Calculated properties

rhombohedral BaTiO3 (R3m), La on Ba's site by DD-RSH-CAM → shortest La–O bond length, q = +1 2.53 Å, La off-site displacement, q = +1 0.13 Å, shortest La–O bond length, q = 0 2.51 Å, La off-site displacement, q = 0 0.18 Å